Calculated properties

hybrid DFT (HSE06) gives the (110) facet of I2Pb3S2 in C2/m (12.3 Å film) a surface energy σ of 0.17 J/m2. rVV10 gives the V_H⁰ defect (site 2 of 2) in H3LiO2 in C2/m (48-atom cell) a net spin magnetic moment per cell of 1 μB. rVV10 predicts that BiSSc2 in R-3m has a density of electronic states g(E) within roughly 0.4 eV on either side of the Fermi level of 0.549 states/eV per atom. DFT (PBEsol) gives Ge4Si4Ti3V in C2 a density of electronic states g(E) within roughly 0.4 eV on either side of the Fermi level of 0.344 states/eV per atom. hybrid DFT (HSE06) predicts that AlBa2OSr in P4/mmm has a shear sound speed (polycrystalline) of 2.247 km/s and a Debye temperature from elastic constants of 235.7 K. DFT (r2SCAN) gives the Fe_Ga defect (site 2 of 3) in AlAs7Ga3In3 in Cm (1 in 9) a substitution energy E_sub of 1.54 eV. vdW-DF2 predicts that the V_Fe⁰ defect in FePt3 in P6_3/mmc (24-atom cell, Pt-rich) (remark: doubtful: it includes the strain energy of another functional's geometry) has an energy of formation of 0.03 eV. DD-r2SCANH predicts that In substituting for Al in Ca2Al2Se5 in P-3m1 (1 in 8) has a calculated largest eigenvalue gap in the neighborhood of the Fermi level of 2.117 eV and a calculated energy of the lowest unoccupied state relative to the highest occupied state of 2.117 eV.